Simulation summary

Formula & Space group & System & measured & Theory & Remark & Result \\
\hline
aluminum (Al) & - & - & shear modulus 26.1 GPa (fcc, polycrystal), Young's modulus 70.3 GPa (isotropic), C11 112 GPa (single crystal, 293 K), C12 61.3 GPa (cubic, single crystal, 298 K) & DFT-PBEsol & - & DOS within ~0.2 eV of E$_F$ 0.410 states/eV per atom; average Fermi velocity 14.39 10⁵ m/s; arithmetic mean of the Voigt and Reuss shear moduli 28.73 GPa; E$_{Hill}$ 77.03 GPa; elastic constant C$_{11}$ 111.3 GPa; elastic constant C$_{12}$ 65.06 GPa \\
B2 Fe1 Ni3 & Fmm2, No. 42 & +3% uniaxial strain along [010] & - & DFT-r2SCAN & not the ground state & DOS within ~0.2 eV of E$_F$ 0.535 states/eV per atom; spin polarization around the Fermi energy -47.85 %; maximum local spin moment 2.763 Bohr magnetons \\
Ta5NbC3 & Cm & -2% biaxial strain in the (100) plane & - & DFT-PBEsol & - & DOS within ~0.2 eV of E$_F$ 0.262 states/eV per atom; strain energy 18.38 meV per atom; average in-plane stress (σ$_{xx}$ + σ$_{yy}$)/2 (tensile > 0) -11.10 GPa \\
B1 Mo2 N1 Zr4 & P$\bar{3}$m1, No. 164 & - & - & DFT (LDA) & - & DOS within ~0.2 eV of E$_F$ 0.872 states/eV per atom \\
Bi2 Sr2 Zn1 & Ibam, No. 72 & - & - & PBE+D3 & - & DOS within ~0.2 eV of E$_F$ 0.100 states/eV per atom \\
zirconium diantimonide (ZrSb$_2$) & Fddd, No. 70 & -2.25% biaxial strain in the (100) plane & - & DFT-r2SCAN & - & DOS within ~0.2 eV of E$_F$ 0.576 states/eV per atom \\
Eu2 Mg1 O3 & Immm, No. 71 & -1.6% biaxial strain in the (010) plane & - & DFT-PBEsol & - & DOS within ~0.2 eV of E$_F$ 0.553 states/eV per atom; spin polarization around the Fermi energy 89.82 %; maximum local spin moment 6.589 Bohr magnetons; strain energy 6.565 meV per atom; average in-plane stress (σ$_{xx}$ + σ$_{yy}$)/2 (tensile > 0) -4.776 GPa \\
In1 Se2 Tl1 & I4/mcm, No. 140 & - & - & revPBE+D3(BJ) & - & DOS within ~0.2 eV of E$_F$ 0.293 states/eV per atom \\
L12 AuAg$_3$ & - & - & - & DFT-PBE & - & DOS within ~0.2 eV of E$_F$ 0.275 states/eV per atom; average Fermi velocity 10.48 10⁵ m/s; arithmetic mean of the Voigt and Reuss shear moduli 28.17 GPa; E$_{Hill}$ 77.43 GPa; elastic constant C$_{11}$ 123.8 GPa; elastic constant C$_{12}$ 91.83 GPa \\
TiTa2NbC4 & Cmmm & - & - & DFT (LDA) & - & DOS within ~0.2 eV of E$_F$ 0.325 states/eV per atom \\
C1 Ge7 & P$\bar{4}$3m, No. 215 & -1.5% biaxial strain in the (001) plane & - & DFT-PBEsol & - & DOS within ~0.2 eV of E$_F$ 0.097 states/eV per atom; strain energy 4.266 meV per atom; average in-plane stress (σ$_{xx}$ + σ$_{yy}$)/2 (tensile > 0) -2.292 GPa \\
ThCr2Si2-type LaPd$_2$As$_2$ & - & - & - & DFT-PBE & - & DOS within ~0.2 eV of E$_F$ 0.338 states/eV per atom \\